tetragonal Al2CoNi (P4/mmm), [100]–[001] shear strain: +4.5% / r2SCAN meta-GGA / total magnetic moment per atom: 0.18 μB/atom